Crystal & Symmetry & Case & Functional & Magnetic moment per atom [μB/atom] \\
\hline
F$_{4}$Tl$_{2}$V & I4/mmm & biaxially strained by +2.4% in the (001) plane, cell otherwise fixed & HISS & 0.43 \\